monoclinic TiHfS2Se2 in Pm, monoclinic | LDA | density of states within about 0.4 eV of the Fermi energy: 0.214 states/eV per atom
monoclinic SnAg3P7 (010) surface in P21/m, monoclinic, thickness t = 11.0 Å | r2SCAN+D3(BJ) | conduction band minimum below the vacuum level: 5.00 eV
hexagonal HCdOCl in P63mc, hexagonal, neutral vacancy on the cadmium sublattice (VCd), 32-site supercell, all Δμ = 0 relative to the elemental phases | MACE-MPA-0 (machine-learned potential) | defect formation energy: 4.41 eV
Ag2CuSn in P21/m | PET-MAD-S 1.6 (machine-learned potential) | atomic volume: 17.3 A^3/atom
ilmenite sodium antimonate (11-20) surface, thickness t = 10.7 Å | GGA-PBEsol | ionization energy: 7.00 eV
monoclinic SnSi2Ge3 in Cm, monoclinic | GGA-PBEsol | smallest separation between two non-hydrogen atoms: 2.349 Å
In2SeS in R3m, sheet, 2 layers | HSE06@PBE | calculated direct band gap: 1.907 eV
rhombohedral TiHfC2 in R-3m, rhombohedral | LDA | lattice constant a: 3.137 Å | cell parameter along the c axis: 15.29 Å
cubic Ga3In5Ir4 in P-43m, cubic, tin dopant on a gallium site (SnGa), 1 out of 6 | vdW-DF-C09 | density of states within about 0.4 eV of the Fermi energy: 0.466 states/eV per atom
tetragonal K2CsTeH in P4/mmm, tetragonal | PBE+D3(BJ) | largest normal-mode wavenumber at the simulation cell's Brillouin-zone center: 913.2 1/cm
Hf2ZrS2Se2Te2 in C2 | HSE | calculated energy gap: 0.80 eV
tetragonal RuWN in P4/nmm, tetragonal, neutral vacancy on the ruthenium sublattice (VRu), 24-site supercell, all Δμ = 0 relative to the elemental phases | MACE-MPA-0 (machine-learned potential) | defect formation energy: 1.29 eV
rhombohedral SnPbSc2O6 in R3, rhombohedral, neutral vacancy on the scandium sublattice (VSc) (site 1 of 2), 30-site supercell, all Δμ = 0 relative to the elemental phases | MACE-MPA-0 (machine-learned potential) | defect formation energy: 9.15 eV
monoclinic NiPt5Hf2Si8 in Pm, monoclinic | GGA-PBEsol | formation energy from the elements: -0.57 eV per atom
tetragonal iron selenide in P4/nmm, tetragonal, 2D sheet, N = 4 layers | rev-vdW-DF2 (remark: doubtful) | average nearest-neighbor distance ⟨d_NN⟩: 2.300 Å | distance between the outermost atomic planes: 19.32 Å | average spacing between adjacent layers: 5.504 Å
trigonal CrMo2WN4 in P-3m1, trigonal | LDA | lattice constant a: 2.798 Å | cell parameter along the c axis: 10.96 Å